First-principles data

r2SCAN-D4//PBE0-D3(BJ) run on the gas-phase reaction Ti(NH2)3(NMe2) → Ti(NH2)3 + NMe2 (remark: not checked against measurements) finished: bond dissociation enthalpy at 298 K = 309.8 kJ/mol
r2SCAN+rVV10 run on a-SiO2 with 4.1 OH/nm², etch step (*O)SiF3 + HF(g) → *OH + SiF4(g) (HF breaking the last Si-O back bond, with a neighbouring group of the surface as the proton's relay; once the site has reacted with 1 HF), at a site where one Si atom starts bonded to F at 1.56, F at 1.57, F at 1.57, O at 1.59 Å, 1.45 nm² cell (remark: one patch of a glass that a learned potential made; one site of one small amorphous model; the surface is metastable, as it has a lower form) finished: zero-point correction to the adsorption energy before reaction = 0.09 eV, zero-point correction to the reaction energy (from the separated reactants to the separated products) = 0.06 eV
ωB97X-D3(BJ) run on the gas-phase protolysis SiHCl3 + (CH3)3CNH2 → SiCl3NHC(CH3)3 + H2 finished: activation entropy at 298 K and 1 bar (from separated reactants, singlet path) = -177.9 J/(mol K), zero-point contribution to the activation enthalpy (from separated reactants, singlet path) = -7.8 kJ/mol
HSE06 run on c-silicon, Zn-vacancy complex, charge -2, spin 1, about C3v symmetry, nucleus: Si with 3 Si at 2.33 to 2.36 Å and 1 Zn at 2.38 Å, 4.33 Å from the atom with the most spin, mean of 3 alike (remark: the isotropic part lacks core polarization) finished: principal ²⁹Si hyperfine value (smallest in size) = -8.98 MHz, principal ²⁹Si hyperfine value (middle in size) = -9.00 MHz, principal ²⁹Si hyperfine value (largest in size) = -14.9 MHz
rev-vdW-DF2 run on NCCN adsorbed on Ru(0001) (remark: this method missed its lab check) finished: formation energy (against NH3(g), CH4(g) and H2(g)) = 4.54 eV
r2SCAN with semicore states run on a-InGaZnO (In:Ga:Zn = 5:1:6), In atom (bonded to 4 O at 2.04 to 2.12 Å), defect-free, quenched sample 4 (remark: such values missed their lab check, which had only other elements; a learned potential made the glass; the sign means little, as η is near 1) finished: quadrupole coupling C_Q of ¹¹⁵In = -266 MHz
r2SCAN with semicore states run on a-InGaZnO (In:Ga:Zn = 1:3:2), O atom (bonded to 2 Ga and 1 Zn at 1.92 to 2.00 Å), defect-free, quenched sample 2 (remark: such values missed their lab check; a learned potential made the glass) finished: quadrupole coupling C_Q of ¹⁷O = 3.82 MHz
ωB97M-V//ωB97X-D3(BJ) run on gas-phase reaction WF6 + Si(OCH3)(OSiH3)3 → W(OSi(OSiH3)3)F5 + CH3F, second reactant: a molecular model of a methoxy group; surface modeled: silica finished: Eckart tunneling factor at the highest transition state (100 °C) = 1.2, Eckart tunneling factor at the highest transition state (200 °C) = 1.1, Eckart tunneling factor at the highest transition state (300 °C) = 1.1, Eckart tunneling factor at the highest transition state (400 °C) = 1.1
HISS run on O-site N in amorphous Ga-Zn mixed oxide ([Ga]:[Zn] = 1:1), at an O site originally bonded to Ga at 1.79 Å, Zn at 1.90 Å, Zn at 1.95 Å (remark: a learned potential made the glass; not checked against measurements, and a related check on crystals missed; a single hole may be bound too weakly; one site in one model; includes a lasting rearrangement of the glass) finished: transition level below conduction band (+1/0) = 1.92 eV, transition level above valence band (+1/0) = 1.84 eV
rev-vdW-DF2//r2SCAN+rVV10 run on CoSi2(111) terminating in a Si-Co-Si sandwich layer, without adsorbates, reaction Hf(NMe2)4 → Hf(NMe2)3* + NMe2* (Hf(NMe2)4 = tetrakis(dimethylamido)hafnium), 1.10 nm² cell (remark: r2SCAN+rVV10 missed its lab check on barriers; crowded by its periodic images) finished: activation barrier (from the adsorbed state) = 0.56 eV, transition-state energy (relative to the separated reactants) = -2.59 eV
r2SCAN run on aluminum nitride [P63mc, hexagonal], Sb replacing N at the I1 fault, (0001) plane,, charge 0 (remark: not checked against measurements) finished: segregation energy (on the site nearest the fault plane, negative if bound) = -0.334 eV, change in the fault energy per 1% of sites (estimated for a dilute random solution) = 0.0 mJ/m²
transition-state theory on optB88-vdW//r2SCAN+rVV10 (no better than guessing on published processes) run on Cu(111) (bare) versus SiOCH, represented by methylated amorphous SiO2 with 2.8 Si–CH3 and 1.4 OH per nm², initial uptake of bis(cyclopentadienyl)cobalt after the inhibitor acetylacetone (enol) (100 Pa; a layer with a one-molecule gap in each cell wherever it stays), precursor at 10 Pa (remark: r2SCAN+rVV10 missed its lab check on sticking probabilities; first steps on ideal surfaces, not a film's selectivity; one patch of a glass that a learned potential made; the slab may have a lower form; this approach missed its lab check on selectivity; uptake on Cu(111) is rough) finished: log10 of the uptake rate on Cu(111) over that on SiOCH (150 °C) = 6.9, log10 of the uptake rate on Cu(111) over that on SiOCH (250 °C) = 4.5, log10 of the uptake rate on Cu(111) over that on SiOCH (350 °C) = 3.0
CCSD(T)//PBE0-D3(BJ) run on the gas-phase reaction AlH2(OMe) → AlH2 + OMe (remark: not checked against measurements) finished: bond dissociation enthalpy at 298 K = 487.4 kJ/mol
ωB97M-V//ωB97X-D3(BJ) run on gas-phase dissociation HfCl4(NCMe)⁻ → HfCl3(NCMe) + Cl⁻, NCMe: acetonitrile (remark: not checked against measurements) finished: dissociation energy at 0 K = 2.38 eV
transition-state theory on rev-vdW-DF2//r2SCAN+rVV10 run on a-HfO2 (6.7 OH/nm²), reaction O-[C3H9Si]* + Hf(NMe2)4 → O-Hf(NMe2)3* + [C3H9Si]NMe2 (Hf(NMe2)4 = tetrakis(dimethylamido)hafnium) at a full inhibitor layer of (diethylamino)trimethylsilane (bound by SiMe3(NEt2) + H* → SiC3H9* + C4H11N; 2.5 per nm²), less one molecule per cell,, 1.19 nm² cell, gas at 10 Pa (remark: not checked against measurements; an unconfirmed saddle; one patch of a glass that a learned potential made; other bonds change too; with estimated vibrations) finished: log10 of the net rate per site in s⁻¹, ignoring competing reactions (150 °C) = -16.1, log10 of the net rate per site in s⁻¹, ignoring competing reactions (250 °C) = -14.5, log10 of the net rate per site in s⁻¹, ignoring competing reactions (350 °C) = -13.4
rev-vdW-DF2 run on reaction MoO* → Mo* + O* on Mo/N-terminated β-Mo2N(001) (remark: the saddle has no imaginary mode on a rigid slab) finished: Mo-O distance in the transition state (breaking bond) = 3.21 Å, net Bader charge on the adsorbate in the transition state = -0.94 e, zero-point correction to the forward barrier = -0.02 eV
r2SCAN on HSE06 geometries run on anatase TiO2 [I41/amd], Cu on Ti's site, charge +2, spin 5/2, about Cs symmetry, nucleus: Ti with 6 O at 1.83 to 2.32 Å, 3.33 Å from the atom with the most spin (remark: hardly checked against measurements for such a metal; a lower, rearranged state exists; in a test radical the isotropic part was over 25% off the all-electron value) finished: isotropic ⁴⁷Ti hyperfine coupling a = 1.91 MHz, axial ⁴⁷Ti hyperfine coupling b (A∥ = a + 2b) = 0.05 MHz
optB88-vdW on rev-vdW-DF2 geometries run on bare m-ZrO2(-111) surface, ordered monolayer of the carboxylic acid C5H10O2 (R-COOH → RCOO* + H*, R = butyl, H* on a surface anion), 2.25 molecules per nm², 1 per cell (remark: not checked against measurements) finished: reaction energy per molecule (from the uncoated surface and the gas, negative if favourable) = -2.94 eV
RPBE run on pseudomorphic Co overlayer on Zn(0001) (remark: the same calculation in r2SCAN+rVV10 missed its lab check on wetting) finished: energy per atom to add monolayer 1 from the unstrained bulk metal (negative if it wets) = 0.90 eV, energy per atom to add monolayer 2 from the unstrained bulk metal = -0.08 eV, energy per atom to add monolayer 3 from the unstrained bulk metal = 0.15 eV, change in surface energy from the first monolayer, against the bulk metal = 2.31 J/m², binding energy per atom of the first monolayer against free atoms (positive if bound) = 3.46 eV, energy per atom to bury the first monolayer under the substrate's top layer = -0.64 eV
ωB97M-V//ωB97X-D3(BJ) run on the gas-phase dissociation ZnF(OH)⁺ → Zn(OH)⁺ + F (remark: not checked against measurements) finished: dissociation energy at 0 K = 2.53 eV
r2SCAN+rVV10 run on W(110) with its terrace covered by 3.5 F per nm², etch step *WF + *F → WF2(g) (the W is an adatom, and takes F from the terrace), 1.13 nm² cell finished: zero-point correction to the activation barrier = -0.01 eV
HSE06 run on (Zn, Hf)-codoped w-Al0.75Sc0.25N with Zn on 2.08% and Hf on 2.08% of cation sites, stress-free, one quasi-random Al34Sc12HfZnN48 cell (remark: the same calculation in r2SCAN+rVV10 missed its lab check) finished: electromechanical coupling kt² = 16.2 %
RPBE on r2SCAN+rVV10 geometries run on single Fe atom on free-standing monolayer 1H-MoS2 with a V_MoS6 vacancy complex (one Mo and its six S neighbours missing) (remark: the same calculation in r2SCAN+rVV10 missed its lab check; the empty opening is metastable) finished: binding energy (at its deepest site, against the free atom, positive if bound) = 5.24 eV, energy relative to an adatom on the pristine sheet (at its deepest site) = -3.67 eV
scalar-relativistic r2SCAN run on an isolated pair of neutral As and Sn atoms, lowest electronic state found, spin-unrestricted finished: net number of unpaired spins (0.8 Å apart) = 1, net number of unpaired spins (0.9 Å apart) = 1, net number of unpaired spins (1 Å apart) = 1, net number of unpaired spins (1.1 Å apart) = 1, net number of unpaired spins (1.2 Å apart) = 1, net number of unpaired spins (1.3 Å apart) = 1